Task: estimate the r2SCAN meta-GGA result for NaLi2N3O6 (Imm2) (remark: doubtful: it includes the strain energy of another functional's geometry).
Answer: energy of mixing from NaNO2 and LiNO2 in the Imm2 structure 10.59 meV/atom